Compound	System	Theory	¹⁷O quadrupolar coupling constant C_Q [MHz]	Spin-up minus spin-down electron count in the atom's Voronoi cell [electrons]
monoclinic HfO2	W_Hf-Sc_Hf associate, charge +2, spin 1/2, about C1 symmetry, nucleus: O with 1 W at 1.98 Å, 1 Hf at 2.10 Å and 1 Sc at 2.10 Å, 2.75 Å from the atom with the most spin	r2SCAN on HSE06 geometries	-2.78	0.037